Computed values

Task: estimate the HSE06 ΔSCF on r2SCAN+rVV10 geometries result for a surface Si atom (bonded to 4 O, and to N of the adsorbate; 1.4 Å below the adsorbate-free surface's top heavy atom) beside intact adsorbed trimethyl(pyrrolidino)silane on dried a-SiO2 with strained, exposed Si atoms and 1.4 free OH groups per nm² (θ = 0.69 nm⁻²) (remark: its lab check passed, but had no case like this; one small patch, and a learned potential made the glass; the surface is metastable, as it has a lower form).
Answer: core-level Si 2p3/2 binding energy (from the vacuum level of the adsorbate-free surface, calibrated to one measured line) 109.16 eV and core-level Si 2p3/2 binding-energy shift (relative to the substrate's own line) 0.31 eV

Task: estimate the r2SCAN on r2SCAN+rVV10 geometries result for a surface Hf atom (bonded to 6 O, and to N of the adsorbate; 1.0 Å below the adsorbate-free surface's top heavy atom) beside reacted Hf(NMe2)4 (turned into C8H25HfN4 (with H from the slab, on Hf and O)) on hydroxyl-covered monoclinic HfO2(001) with a bridging OH density of 7.6 × 10¹⁴ cm⁻² (θ = 0.95 nm⁻²) (remark: other products may be lower).
Answer: Bader charge of Hf (ground state) 2.62 e and Bader charge of Hf (with the core hole, counting its charge) 2.74 e

Q: What does r2SCAN+rVV10 on rev-vdW-DF2 geometries give for an ordered monolayer of the carboxylic acid C19H38O2 (R-COOH → RCOO* + H*, R = octadecyl, H* on a surface anion) on pristine Cu2O(111) (remark: not checked against measurements; a non-stoichiometric surface may be more stable; a small difference, which magnifies errors; at one density or more, not every molecule is bonded to the surface; at one density or more, protons moved, so the layer isn't quite the equation's product; at one density or more, includes a rearrangement of the surface)?
A: The reaction energy per added molecule (on going from 3.23 to 4.84 per nm², negative if favourable) is -2.8 eV.

Task: estimate the r2SCAN ΔSCF result for a Ga atom (neighbours O at 1.83, 1.84, 1.87 and 1.90 Å; nearest metal Ga at 2.87 Å; 2.75 Å from the defect) at interstitial H (charge +1; as a hydroxyl; nearest metals Ga at 2.5 Å, In at 2.7 Å, Ga at 2.8 Å, In at 3.1 Å and Ga at 3.2 Å) in a-In–Ga–Zn–O with cation ratio In:Ga:Zn = 1:4:1 (remark: not checked against measurements; a learned potential made the glass; without the cell's charged background, about 0.2 eV higher per unit of positive charge).
Answer: core-level Ga 2p binding-energy shift (relative to its element's mean in the defect-free film) 0.12 eV